Simulation summary

* Cu16Fe8Si7AsSe32 (C2, no. 5): r2SCAN magnetic moment 0.00 μB per atom
* Pb15RuTe24 (P1): r2SCAN+rVV10 magnetic moment 0.00 μB per atom
* HgBeTe2 (I-42d, no. 122): HSE06 magnetic moment 0.00 μB per atom
* Sc2MgHf (Pmm2, no. 25): PBEsol magnetic moment 0.00 μB per atom
* Mg3IrO6 (R-3, no. 148): r2SCANh magnetic moment 0.00 μB per atom
* CoSbSe (P2/m, no. 10): r2SCAN+rVV10 magnetic moment 0.06 μB per atom
* BaSrSiS4 (Pnma): HSE06 magnetic moment 0.00 μB per atom
* Dy4Cd (I4/mmm): r2SCAN (remark: 4f moments left out) magnetic moment 0.21 μB per atom
* MgZr2S4 (Cmmm, no. 65): r2SCAN magnetic moment 0.00 μB per atom
* Ti2WIn (Fm-3m, no. 225): r2SCAN+rVV10 magnetic moment 0.00 μB per atom
* Sr2CdAs2 (Cmc21, no. 36): r2SCAN magnetic moment 0.00 μB per atom
* Nb3AsTe3 (P63/m, no. 176): r2SCAN magnetic moment 0.00 μB per atom
* Y2ScIn (Cmcm, no. 63): r2SCAN magnetic moment 0.46 μB per atom
* Ca2Ge7O16 (P-4b2): PBE0 magnetic moment 0.00 μB per atom
* MnCoAl2 (P4/mmm, no. 123): r2SCAN magnetic moment 0.63 μB per atom
* Ti3Pd7 (C2/m, no. 12): r2SCAN (remark: the magnetic order is undecided) magnetic moment 0.00 μB per atom
* FeSi-type ZrSb: r2SCAN magnetic moment 0.00 μB per atom
* Cd2GeSiAs4 (I-4, no. 82): r2SCAN+rVV10 magnetic moment 0.00 μB per atom
* LaZr4N5 (I4/m): r2SCAN magnetic moment 0.00 μB per atom
* MgIn2SnAs4 (I-42m, no. 121): r2SCAN+rVV10 magnetic moment 0.00 μB per atom
* CaHg2Bi (I4/mmm): r2SCAN+rVV10 magnetic moment 0.00 μB per atom
* V6CoGa (Pm-3, no. 200): r2SCAN magnetic moment 0.00 μB per atom
* PbSe2 (P63mc, no. 186): vdW-DF-cx magnetic moment 0.00 μB per atom
* Ca3Al8ZrO16 (Cm, no. 8): r2SCAN (remark: the magnetic order is undecided) magnetic moment 0.07 μB per atom
* Pt5Cu4 (I4/mmm, no. 139): r2SCAN magnetic moment 0.00 μB per atom
* pyrite-type MgTe2 (Pa-3): r2SCAN magnetic moment 0.00 μB per atom
* Ca2Rh12Sn7 (P-6, no. 174): r2SCAN magnetic moment 0.00 μB per atom
* YPd2In2 (P21/m, no. 11): r2SCAN magnetic moment 0.00 μB per atom
* β-Sr2CrO4 (Pna21, no. 33): r2SCAN+U (remark: the magnetic order is undecided) magnetic moment 0.00 μB per atom
* Li3AgSn (R3m, no. 160): r2SCAN+rVV10 magnetic moment 0.00 μB per atom
* Li2BaBi2 (P4/nmm, no. 129): r2SCAN magnetic moment 0.00 μB per atom
* SrCr2O4 (Pmmn, no. 59): HSE06 magnetic moment 0.00 μB per atom